DFT results

monoclinic AlGa3N4 (space group Pm), Zn_Ga by r2SCAN, against HSE06's band edges -> energy separation between the deepest defect level and the nearest band edge 0.75 eV, acceptor ionisation energy (E_A − E_V) 0.75 eV
stibnite-type BiSbSe3, start: r²SCAN by GW (G0W0@r2SCAN) -> calculated VBM–CBM gap 1.38 eV
SrCaTbBiO6 (space group P-1) by HSE06 (remark: 4f levels left out) -> calculated direct gap E_g^dir 3.95 eV
tetragonal Sr8Sb5I (space group I-4) by r2SCAN+rVV10 -> bulk modulus B_0 34 GPa